Calculated properties

- interstitial O near the SiO$_2$/4H-SiC interfaces on both polar faces, 0.6 Å into the amorphous SiO2 from interface 2, the C face, (000-1), of 4H-SiC against SiO2, bonded to 1 C + 2 Si at charge +2, bonded to 2 Si at charge -2: HISS (remark: one site in one model; one charge is only metastable; the same calculation in HSE06 missed its lab check) +1/0 CTL referenced to the 4H-SiC VBM -0.89 eV